{"formula": "Mn3Fe6Ga3Ge2", "sg": "P4mm", "xc": "DFT-r2SCAN", "cell volume per atom [Å³/atom]": 13}
{"formula": "LiInO₂", "sg": "No. 33", "xc": "r2SCAN+rVV10", "maximum eigenvalue of the hole effective-mass tensor [mₑ]": 3.59, "separation ΔE between the top valence band and the next lower band at the hole band edge [eV]": 0.04, "minimum interband spacing to the next-higher band over near-edge electron states [eV]": 2.90, "smallest energy separation to the next band among states near the valence band maximum [eV]": 0.00, "energy of the lowest opposite-spin conduction state above the conduction band minimum [eV]": 0.00, "absolute VBM offset between spin channels [eV]": 0.00}